crystal & symmetry & case & theory & remark & result \\
\hline
zinc-blende InP & F-43m & C on P's site, charge -1 & PBEsol & - & isotropic on-site force constant of C 12.4 eV/Å² \\
GaN, layered hexagonal, buckling suppressed by constraint, Nd dopant on 4.17% of cation sites & - & unstressed, disorder represented by a single Ga$_{46}$Nd$_2$N$_{48}$ quasirandom cell & r2SCAN & not checked against measurements & energy above the wurtzite phase 469.8 meV per formula unit \\
titanium-doped HfO$_2$, antipolar orthorhombic phase (Pbca), dopant concentration 6.25% of cation sites & - & unstressed, disorder represented by a single Hf$_{30}$Ti$_2$O$_{64}$ quasirandom cell & HSE06 on r²SCAN+rVV10 geometries & not checked against measurements & total energy difference with respect to the polar Pca2_1 polymorph -9.7 meV per formula unit \\
SF$_6$ adsorbed on bare bixbyite-structured In$_2$O$_3$(111) & - & molecular adsorption, coverage 0.56 nm⁻² & r²SCAN+rVV10 & - & net Bader charge of the adsorbate -0.04 e; vacuum energy level shift on adsorption -0.25 eV \\
4H-SiC & P63mc & Mn on Si's site, 4H polytype, charge 0, spin 3/2, on the hexagonal site of Si, about C3v symmetry, nucleus: Mn with 4 C at 1.96 to 2.00 Å, part of the defect and with the most spin & r²SCAN on HSE06 geometries & may be spin-contaminated & site spin magnetisation (Voronoi-cell integration) 3.046 electrons \\
zirconium nitride & Fm$\bar{3}$m & unsupported (100) film with a thickness of 0.46 nm, made, 2-monolayer film, J ∥ [011], 300 K & r2SCAN & not checked against measurements & Sharvin conductance per unit width 7.85 G₀/nm; area-specific ballistic conductance G$_{bal}$/A 1.33 ×10¹⁵ S/m²; ballistic G/A as a fraction of the bulk value 1.18; fraction of bulk conductivity at the same constant scattering time 0.940 \\
titanium nitride & Fm$\bar{3}$m & H randomly substituted for N, 6% of N sites, equivalent to 2.9 per 100 total lattice sites, no thermal vibrations, isotropic average & r²SCAN + Kubo-Greenwood on PBEsol geometries & not checked against measurements & residual resistivity ρ$_0$ 39.1 micro-ohm cm; residual electrical resistivity normalized by defect concentration 14 μΩ cm per % of sites \\
monoclinic hafnium oxide & - & tin-aluminum pair ($\mathrm{Sn_{Hf}}$–$\mathrm{Al_{Hf}}$), charge -1, atom: Sn with 7 O at 2.04 to 2.60 Å, part of the defect & r2SCAN & - & ground-state partial charge on tin from Bader analysis 2.53 e \\
Al & Fm-3m & H-S pair (interstitial H and S off-centre on a vacant Al site), 108-site supercell, 2.65 Å apart, sharing 2 host neighbours, H beside 4 Al, S beside 3 Al & PBEsol on rescaled r²SCAN geometries & not checked against measurements; takes r2SCAN's k-mesh correction, which is too large for this functional; may include binding to the vacancy beside S & E$_b$ (positive if bound) 0.107 eV \\
gaseous SiH(NHMe)⁺ & - & doublet, cation of: hydrido(methylamido)silicon & ωB97X-D3(BJ) & - & center-to-ligand Si-H separation 1.490 Å; distance between the silicon and nitrogen atoms 1.639 Å; bond angle ∠(H–Si–N) 116 degrees \\
HZO & P$\bar{1}$ & substitutional magnesium on the zirconium site ($\mathrm{Mg_{Zr}}$), ordered alloy & DD-RSH-CAM & - & distance between Mg and its nearest neighbor O in the -2 charge state 2.03 Å; off-center displacement of Mg (charge state -2) 0.09 Å \\
TiN(111), with a full layer of O in the places of the next N, and H on one O in three versus methylated amorphous SiO2 (a model of SiOCH), with 2.8 Si-CH3 and 1.4 OH per nm² & - & initial uptake of bis(ethylcyclopentadienyl)ruthenium with no inhibitor, precursor pressure at the surface 10 Pa & transition-state theory on r²SCAN+rVV10 (no better than guessing on published processes) & this method missed its lab check on sticking probabilities; first steps on ideal surfaces, not a film's selectivity; one patch of a glass that a learned potential made; the limits are for a further step that takes 1 s or no time; the slab may have a lower form; this approach missed its lab check on selectivity; uptake on SiOCH may be too high; uptake on oxidised TiN is rough & lower limit of log10(uptake rate on oxidized TiN / uptake rate on SiOCH) at 150 °C 2.2; upper limit of log10 of the uptake rate on oxidized TiN over that on SiOCH at 150 °C 22.8 \\